Calculated properties

When MoAs (P63/mmc) is calculated with DFT-LDA, the density of states within about 0.2 eV of the Fermi level is 0.502 states/eV per atom and the mean Fermi velocity is 5.317 10⁵ m/s. We ran DFT (PBEsol) on Al4As3Sb (Cm, no. 8) and found that its longitudinal speed of sound in a polycrystal is 5.444 km/s, its transverse speed of sound in a polycrystal is 3.055 km/s and its elastic Debye temperature is 348.9 K.